{"formula": "LiPO₃", "sg": "Cc, No. 9", "xc": "r2SCAN", "magnetic moment [μB per atom]": 0.00}
{"formula": "TlCu(SeO4)(OH)", "sg": "P21/m", "xc": "r2SCAN+rVV10", "magnetic moment [μB per atom]": 0.00}
{"formula": "AlInF₄", "sg": "P6₂22, No. 180", "xc": "PBE", "magnetic moment [μB per atom]": 0.00}
{"formula": "Cs3K2NaSb2", "sg": "Pmn21", "xc": "PBE", "magnetic moment [μB per atom]": 0.00}
{"formula": "Bi₂MnEu", "sg": "I4/mmm, No. 139", "xc": "r2SCAN", "magnetic moment [μB per atom]": 0.00}
{"formula": "ThCs₂O₃", "sg": "C2/m, No. 12", "xc": "r2SCAN", "magnetic moment [μB per atom]": 0.00}
{"formula": "orthorhombic antiperovskite Ba₃GeO", "xc": "PBE", "magnetic moment [μB per atom]": 0.00}
{"formula": "CuHfMg", "sg": "P4/nmm, No. 129", "xc": "PBE", "magnetic moment [μB per atom]": 0.00}
{"formula": "LaRbF₄", "sg": "P4/mmm, No. 123", "xc": "r2SCANh", "magnetic moment [μB per atom]": 0.00}
{"formula": "HoLiF₄", "sg": "P4/nbm, No. 125", "measured": "HoLiF4 (scheelite, I41/a): saturation moment per atom 1.16 μB (4.2 K)", "xc": "r2SCAN+rVV10", "remark": "4f moments left out", "magnetic moment [μB per atom]": 0.00}
{"formula": "Mn₂EuB₆", "sg": "Immm, No. 71", "xc": "r2SCAN", "magnetic moment [μB per atom]": 0.00}
{"formula": "MnO₂H", "sg": "Pnma, No. 62", "xc": "r2SCAN+U+rVV10", "magnetic moment [μB per atom]": 0.00}
{"formula": "SbO2F", "sg": "Pnma", "xc": "r2SCAN", "magnetic moment [μB per atom]": 0.00}
{"formula": "MoSnSr₂O₆", "sg": "P2₁/c, No. 14", "xc": "r2SCAN+U", "remark": "the magnetic order is undecided", "magnetic moment [μB per atom]": 0.20}
{"formula": "PdBeP", "sg": "P-62m", "xc": "r2SCAN", "magnetic moment [μB per atom]": 0.00}
{"formula": "MgIn2Se4", "sg": "R-3m", "xc": "PBE", "magnetic moment [μB per atom]": 0.00}
{"formula": "PdSmKO₃", "sg": "C2/m, No. 12", "xc": "r2SCAN", "remark": "4f moments left out", "magnetic moment [μB per atom]": 0.00}
{"formula": "In₂BaCl₆", "sg": "P6̄c2, No. 188", "xc": "r2SCAN", "magnetic moment [μB per atom]": 0.00}
{"formula": "CuLiS", "sg": "F4̄3m, No. 216", "xc": "HSEsol", "magnetic moment [μB per atom]": 0.00}
{"formula": "Pb₃OF₄", "sg": "C2, No. 5", "xc": "PBE", "magnetic moment [μB per atom]": 0.00}
{"formula": "Ta₂CaLi₂O₇", "sg": "Cmcm, No. 63", "xc": "r2SCAN", "magnetic moment [μB per atom]": 0.00}
{"formula": "Ni₂TiScSi₂", "sg": "Pmn2₁, No. 31", "xc": "r2SCAN", "magnetic moment [μB per atom]": 0.00}
{"formula": "GdPd2Hg", "sg": "Fm-3m", "xc": "r2SCAN", "remark": "the magnetic order is undecided", "magnetic moment [μB per atom]": 0.00}
{"formula": "BeCuScP₂", "sg": "P3m1, No. 156", "xc": "r2SCAN", "magnetic moment [μB per atom]": 0.00}
{"formula": "GaFeCr₄Si₂", "sg": "I4/mcm, No. 140", "xc": "r2SCAN", "magnetic moment [μB per atom]": 0.42}
{"formula": "NiCaN", "sg": "P4₂/mmc, No. 131", "xc": "PBEsol", "magnetic moment [μB per atom]": 0.00}
{"formula": "Ag2Te", "sg": "Im-3m", "xc": "PBE", "magnetic moment [μB per atom]": 0.00}
{"formula": "MgBa₂H₆", "sg": "P3̄m1, No. 164", "xc": "r2SCAN", "magnetic moment [μB per atom]": 0.00}
{"formula": "CsSiF₅", "sg": "Pnma, No. 62", "xc": "r2SCAN", "magnetic moment [μB per atom]": 0.00}
{"formula": "AgCuCs₂C₄", "sg": "I4/mmm, No. 139", "xc": "r2SCAN", "magnetic moment [μB per atom]": 0.00}
{"formula": "CoFeNaAs₂", "sg": "P2₁/m, No. 11", "xc": "PBE", "magnetic moment [μB per atom]": 0.00}
{"formula": "In₂KF₇", "sg": "Cmmm, No. 65", "xc": "r2SCAN", "magnetic moment [μB per atom]": 0.00}